Simulation summary

| Compound | Symmetry | Functional | Result |
|---|---|---|---|
| cubic AgCl(100) on orthorhombic Sr₂Ta₂O₇(010) | - | r2SCAN+rVV10 | work of separation per unit area 0.727 J/m^2; shortest nearest-neighbour distance across the interface 2.42 Å; interface dipole Δ 0.0588 eV |
| Fm-3m Co2MnSi(110) on Pnma LaGaO3(100) | - | r2SCAN+rVV10 | shortest nearest-neighbour distance across the interface 1.89 Å; interface dipole Δ 0.995 eV |
| P-4m2 AlGaAs2(001) [zincblende (100)] on F-43m BeTe(100), fit 2 | - | r2SCAN+rVV10 with HSE06 band edges | valence-band offset (AlGaAs₂ minus BeTe) 0.394 eV; conduction-band offset (AlGaAs₂ minus BeTe) -0.240 eV |
| CMoTa | Pnma | r2SCAN meta-GGA | mass density 12.27 g/cm³; energy above the convex hull of competing phases 24 meV per atom; E_coh 7.51 eV per atom; DOS at E_F 0.43 per eV per atom |
| trigonal SrSb₂O₆(101̄1) on top of rhombohedral Al₂O₃(011̄2) | - | r2SCAN+rVV10 with HSE06 band edges | valence-band offset (SrSb₂O₆ minus Al₂O₃) -0.292 eV; conduction-band offset (SrSb₂O₆ minus Al₂O₃) -3.63 eV |
| rock-salt MgO(100) on top of tetragonal SrS₂(100), fit 4 | - | r2SCAN+rVV10 with HSE06 band edges | valence-band offset (MgO minus SrS₂) -1.77 eV; conduction-band offset (MgO minus SrS₂) 2.55 eV |
| orthorhombic CaTiO₃(001) on monoclinic SrNb₂O₆(010) | - | r2SCAN+rVV10 | work of separation per unit area 1.78 J/m^2; shortest nearest-neighbour distance across the interface 1.95 Å; interface dipole Δ -0.262 eV |
| cubic BaF₂(110) on top of orthorhombic Sc₂Se₃(001) | - | r2SCAN+rVV10 with HSE06 band edges | valence-band offset (BaF₂ minus Sc₂Se₃) -4.48 eV; conduction-band offset (BaF₂ minus Sc₂Se₃) 3.11 eV |